| Compound | System | Theory | Remark | Hole-capture cross section of the 0 charge state at 300 K, direct multiphonon process [cm²] |
|---|---|---|---|---|
| m-hafnium dioxide | Hf-site B, total magnetization (μB): 2 for q = +1, 1 for q = 0 | DD-r²SCAN + one-dimensional multiphonon theory with HSE06 coupling | it has rearranged away from the named sites; the same atoms are lower as another defect; the host also self-traps holes; from an extrapolated curve; near or past the s-wave limit, so it only shows fast capture; such values missed their lab check badly, and real capture can be far faster | 1.4e-14 |